Simulation summary

compound; symmetry; system; method; remark; result
CoIn₂; Fddd, orthorhombic; +1.5% [001] uniaxial strain; WC; -; density of states within about 0.4 eV of the Fermi level 0.948 states/eV per atom
C₁₈H₁₂CuS₁₂; P-1, triclinic; (010) in-plane biaxial strain of -0.75%; rVV10; -; "density of states within about 0.4 eV of the Fermi level 0.141 states/eV per atom; energy relative to the unstrained cell 0.174 meV/atom; mean in-plane stress, positive in tension -0.263 GPa"
Na2CoSe2; Ibam; spins up-up-down; BEEF-vdW; -; "density of states within about 0.4 eV of the Fermi level 0.623 states/eV per atom; spin polarisation near the Fermi level -20.00 %; largest spin moment on one atom 2.092 μB; energy relative to the parallel start -13.63 meV per Co atom"
TaNb₂MoW₁₂; Fmmm, orthorhombic; under 16 GPa pressure; DFT-HSE06; -; density of states within about 0.4 eV of the Fermi level 0.324 states/eV per atom
MoCo₅Pt₆; Immm, orthorhombic; -; MS-B86bl; -; "density of states within about 0.4 eV of the Fermi level 0.733 states/eV per atom; spin polarisation near the Fermi level -37.68 %; largest spin moment on one atom 2.053 μB"
Pt₅SSe₈Te; P3m1, trigonal; +2.25% equibiaxial strain in (0001), other strain components zero; rev-vdW-DF2; -; "density of states within about 0.4 eV of the Fermi level 0.317 states/eV per atom; energy relative to the unstrained cell 14.22 meV/atom; mean in-plane stress, positive in tension 4.759 GPa"
SrBeSi; Pnma, orthorhombic; -; DFT-PBEsol; -; density of states within about 0.4 eV of the Fermi level 0.237 states/eV per atom
TiNb₃S₈; P-3m1, trigonal; -; r²SCAN+D3(BJ); -; density of states within about 0.4 eV of the Fermi level 0.495 states/eV per atom
Ge₅Si₁₀C; P3m1, trigonal; (0001) in-plane biaxial strain of +2%; GFN1-xTB (tight binding); -; "density of states within about 0.4 eV of the Fermi level 0.170 states/eV per atom; energy relative to the unstrained cell 9.778 meV/atom; mean in-plane stress, positive in tension 3.453 GPa"
C₆H₁₀Te₆; C2, monoclinic; under 6 GPa pressure; r²SCAN+D3(BJ); -; density of states within about 0.4 eV of the Fermi level 0.148 states/eV per atom
Pd₂SeS₃; P2₁, monoclinic; -2.4% equibiaxial strain in (001), other strain components zero; DFT (LDA); -; density of states within about 0.4 eV of the Fermi level 0.158 states/eV per atom
WSe₂; Pa-3, cubic; under 8 GPa pressure; r²SCAN+rVV10; -; "density of states within about 0.4 eV of the Fermi level 1.050 states/eV per atom; enthalpy relative to the P-6m2 structure 561.5 meV/atom"
Sr₃Mn₂FeO₉; P3m1, trigonal; -; DFT-PBEsol; -; "density of states within about 0.4 eV of the Fermi level 0.297 states/eV per atom; spin polarisation near the Fermi level 33.62 %; largest spin moment on one atom 2.856 μB"
Ga₃B₄As₄Sb₃; R3m, rhombohedral; -; DFT-r2SCAN; -; density of states within about 0.4 eV of the Fermi level 0.303 states/eV per atom
WAlO₄; Immm, orthorhombic; under 10 GPa pressure; DFT-PBEsol; doubtful: the cells may differ in a second way, such as a distortion that only some of them made, so their differences needn't come from the stated change; density of states within about 0.4 eV of the Fermi level 0.500 states/eV per atom
PbGe₁₃Si₂; P3m1, trigonal; -; DFT-HSE06; -; density of states within about 0.4 eV of the Fermi level 0.062 states/eV per atom
SnMoS₄; Pmma, orthorhombic; +1.6% equibiaxial strain in (010), other strain components zero; rev-vdW-DF2; -; "density of states within about 0.4 eV of the Fermi level 0.362 states/eV per atom; energy relative to the unstrained cell 3.938 meV/atom; mean in-plane stress, positive in tension 2.080 GPa"
TaNb₂Mo₈; C2/m, monoclinic; (001) in-plane biaxial strain of -1%; DFT-HSE06; -; "density of states within about 0.4 eV of the Fermi level 0.398 states/eV per atom; energy relative to the unstrained cell 3.490 meV/atom; mean in-plane stress, positive in tension -3.599 GPa"
YTiAu₆; P1, triclinic; -; SG4; -; density of states within about 0.4 eV of the Fermi level 0.504 states/eV per atom
La₂Co₄SiGeN₂; Amm2, orthorhombic; FM ordering; DFT-HSE06; -; "density of states within about 0.4 eV of the Fermi level 0.335 states/eV per atom; spin polarisation near the Fermi level -10.68 %; largest spin moment on one atom 1.606 μB"
MnCu₃Fe₆Al₆; C2, monoclinic; -; DFT-r2SCAN; doubtful: the cells may be in different spin or electronic states, so their differences needn't come from the stated change; "density of states within about 0.4 eV of the Fermi level 0.663 states/eV per atom; spin polarisation near the Fermi level -21.21 %; largest spin moment on one atom 3.243 μB"
Ti₄ZnRh; P4/nmm, tetragonal; -; DFT-r2SCAN; -; density of states within about 0.4 eV of the Fermi level 0.644 states/eV per atom
V2Pt2S6TeSe; P1; spins ferromagnetic; rMS-RPBEl; -; "density of states within about 0.4 eV of the Fermi level 0.243 states/eV per atom; spin polarisation near the Fermi level 53.54 %; largest spin moment on one atom 1.289 μB"
Ti4CoCu8Al3; P4/mmm; -1.6% biaxial strain in the (001) plane; DFT-PBEsol; -; "density of states within about 0.4 eV of the Fermi level 0.806 states/eV per atom; spin polarisation near the Fermi level -13.01 %; largest spin moment on one atom 1.323 μB; mean in-plane stress, positive in tension -1.348 GPa"
Hf₄CN₂; P1, triclinic; -; DFT-PBEsol; -; "density of states within about 0.4 eV of the Fermi level 0.281 states/eV per atom; energy relative to the C2/m order -33.16 meV/atom"
LuCo₃CuC; P6/mmm, hexagonal; under uniaxial strain of +1.6% in the [0001] direction, other dimensions fixed; DFT-PBEsol; -; "density of states within about 0.4 eV of the Fermi level 1.018 states/eV per atom; energy relative to the unstrained cell 3.270 meV/atom; uniaxial stress, positive in tension 5.652 GPa"
Ta₂WN₃; P3, trigonal; (0001) in-plane biaxial strain of -4.5%; DFT-r2SCAN; -; "density of states within about 0.4 eV of the Fermi level 0.370 states/eV per atom; energy relative to the unstrained cell 97.60 meV/atom; mean in-plane stress, positive in tension -31.42 GPa"
Nb₅CoRu₅Pt; Imm2, orthorhombic; -; DFT-r2SCAN; -; density of states within about 0.4 eV of the Fermi level 0.856 states/eV per atom
RuIrO4; Pmn21; +2.4% biaxial strain in the (001) plane, other dimensions held; DFT-r2SCAN; -; "density of states within about 0.4 eV of the Fermi level 0.505 states/eV per atom; energy relative to the unstrained cell 23.92 meV/atom; mean in-plane stress, positive in tension 14.70 GPa"
Ca₃Sb₂P; P-62m, hexagonal; -; TM; doubtful; density of states within about 0.4 eV of the Fermi level 0.158 states/eV per atom
Ag3Te6BrCl2; P1; at 6 GPa; DFT (LDA); doubtful: the average over energy may be far from the value at the Fermi level itself, and can even change the other way; density of states within about 0.4 eV of the Fermi level 0.242 states/eV per atom
Hf4WSe8Te2; P3m1; -; DFT-HSE06; -; density of states within about 0.4 eV of the Fermi level 0.180 states/eV per atom